non-crystalline InGaZnO₄ formed by cooling at 270 kelvin per picosecond, O atom (bonded to 1 In and 3 Zn; 2.71 Å from the defect) at an O vacancy (charge 0; the missing O was bonded to 1 In, 1 Ga and 2 Zn; nearest metals Ga at 1.5 Å, In at 1.9 Å, Zn at 2.2 Å, Zn at 2.5 Å and In at 3.5 Å)
functional: r2SCAN meta-GGA
remark: not checked against measurements; a learned potential made the glass; with the core hole its sign may differ
initial-state O 1s binding-energy shift (relative to its element's mean in the defect-free film): 0.21 eV
initial-state O 1s binding-energy shift (relative to the same atom without the defect): 0.25 eV

α-cristobalite SiO2(101) with 4.9 single silanols per nm², surface Si atom (bonded to 3 O, and to O of the adsorbate; 1.4 Å below the adsorbate-free surface's top heavy atom) beside adsorbed atomic O, coverage 0.61 per nm²
functional: r²SCAN on r²SCAN+rVV10 geometries
remark: at best metastable, as a reacted form is lower; a bond of the surface opens
Bader charge of Si (ground state): 3.21 e
Bader charge of Si (with the core hole, counting its charge): 3.46 e